[HSE06] SrGeV2O8 (C2/m), (100) surface, 12.6 Å film: surface energy σ = 1.87 J m⁻²
[HISS+SOC] SrAg₂GeS₄ (001) (I222, no. 23), thickness t = 7.6 Å: IP = 6.37 eV